We ran r2SCAN on InCuSnS3 (P21/m) and found that its lowest zone-centre optic mode frequency (negative when imaginary) is 27.19 cm^-1.